Simulation summary

CH2CHCHC adsorbed on Rh(111); RPBE//rev-vdW-DF2 (remark: the same calculation in rev-vdW-DF2 missed its lab check); ΔEf [CH4(g)/H2(g) reference]: 4.74 eV
ZrSiTe (space group P4/nmm), r2SCAN structure; LAK + Boltzmann transport with a constant mean free path (remark: not checked against measurements; without dispersion, so weakly bound layers or chains may lie too far apart); transverse orbital magnetoresistance ratio averaged over three axes for field times mean free path of 100 T nm: 3.4 %; transverse orbital magnetoresistance ratio averaged over three axes for field times mean free path of 1000 T nm: 110 %; orbital magnetoresistance with field parallel to current (average of three axes, B times mean free path = 100 T nm): 2.7 %; orbital magnetoresistance with field parallel to current (average of three axes, B times mean free path = 1000 T nm): 58 %